compound & symmetry & case & theory & remark & work function [eV] \\
\hline
CeRh2Ge2 & I4/mmm & (100) surface, 6.2 Å film & HSE & doubtful & 3.91 \\